Computed values

Calculations on a tetragonal SnO₂(100)/orthorhombic Zr₃N₄(101) stack with r2SCAN+rVV10 yield an interface separation energy of 2.07 J m-2, a shortest nearest-neighbour distance across the interface of 1.98 Å and an interface dipole potential of 1.83 eV.